Within HSE06 on r2SCAN geometries, an O atom (bonded to 2 In and 2 Zn; 2.74 Å from the defect) at an O vacancy (charge 0; the missing O was bonded to 1 In and 2 Ga; nearest metals Ga at 1.6 Å, Ga at 1.8 Å, In at 2.3 Å, Zn at 2.9 Å and Zn at 3.0 Å) in amorphous InGaZnO4 (remark: such values missed their lab check; a learned potential made the glass) is found to have a C_Q (e²qQ/h) of ¹⁷O of -2.80 MHz.